Simulation summary

ZnHg<sub>2</sub>BiI<sub>3</sub> in Pm
functional: TPSSh
remark: doubtful: it includes the strain energy of another functional's geometry
energy of mixing from Hg3BiI3 and Zn3BiI3 in the Pm structure: 5.931 meV/atom